Calculated properties

| Formula | System | Theory | Remark | Result |
|---|---|---|---|---|
| baddeleyite (zirconia) | substitutional platinum on the zirconium site (Pt_Zr), charge 0 | r2SCAN | - | Bader charge of O (one atom 3.4 Å from the defect's centre) -1.30 e; Bader charge of Zr (one atom 3.6 Å from the defect's centre) 2.67 e; Bader charge of O (one atom 3.7 Å from the defect's centre) -1.30 e; Bader charge of Zr (one atom 3.7 Å from the defect's centre) 2.65 e; Bader charge of Zr (one atom 3.8 Å from the defect's centre) 2.66 e |
| Cl-covered Si(100)-p(2×1) with all dimers doubly occupied (one Cl per dimer Si) | O atom (in C3H6O; bonded to C, and to Si of the surface) of reacted acetone (inserted into a surface Si-Si bond), coverage 0.85 per nm² | r²SCAN on r²SCAN+rVV10 geometries | other products may be lower | Bader charge of O (ground state) -1.39 e; Bader charge of O (with the core hole, counting its charge) -0.83 e; adsorbate's gain of Bader electrons with the core hole (which overstates the charge transfer) 0.33 |